Simulation summary

B3LYP-D4/C-PCM run on the intermediate in the aqueous cleavage of the In-N bond of In(OH)F(H2O)-NHIn(OH)2(H2O) (a cluster model of InN) by H3PO4, 3 further explicit waters, etchant at 1 mol/L, a path on which the metal first binds the new group; at this point: with the bond whole and a new group other than water on the metal finished: In–N distance to the leaving group = 2.182 Å
B3LYP-D4/C-PCM run on 2nd TS of In-N scission in InN wet etching (etchant HCl, water solvent, cluster model In(NH2)2(NH3)-NHIn(NH2)2(NH3)), 3 further explicit waters, etchant at 1 mol/L, its parts already together, a path on which the metal first binds the new group; at this point: In-N breaks finished: In–N distance to the leaving group = 3.112 Å, imaginary frequency magnitude = 99 1/cm